Ba₂AgF₈ (Immm) was studied in HSE06 with independent particles, where its Abbe number on HSE06's bands equals 11.2, its electronic permittivity by independent particles on HSE06's bands equals 2.97 and its absorption coefficient at 193 nm on HSE06's bands equals 46.30 per μm.